DFT results

[DFT (PBE)] Cu3Au-type InLa₃, under biaxial strain of +1% in the (110) plane (remark: without LO-TO splitting): highest optical phonon frequency at Γ = 101 cm^-1